interstitial H near the interface of nitrided SiO2 on the polar faces of 4H-SiC, 1.1 Å into the amorphous SiO2 from interface 1, the Si face, (0001), of 4H-SiC against nitrided SiO2, bonded to 1 C at charge +2, bonded to 1 Si at charge -1
functional: DFT-HSE06
remark: one site in one model
spin-only total magnetic moment of the supercell, charge state +1: 0.00 μB
H–C bond length, the shortest bond of the H atom, in charge state +1: 1.098 Å
intrinsic atomic orbital (IAO) partial charge of H in charge state +1: 0.18 e